At the PBEsol ΔSCF on r²SCAN+rVV10 geometries level, a Cl atom (bonded to B; accepting 2 H bonds from O) of intact adsorbed BCl3 on amorphous InGaZnO₄ surface with OH at an areal density of 6.9 nm⁻² (surface coverage 0.86 nm⁻²) (remark: not checked against measurements; one small patch, and a learned potential made the glass; the surface is metastable, as it has a lower form; a bond of the surface opens) shows a core-level Cl 2p3/2 binding-energy shift (relative to Cl bonded to B in gaseous BCl3) of -2.82 eV.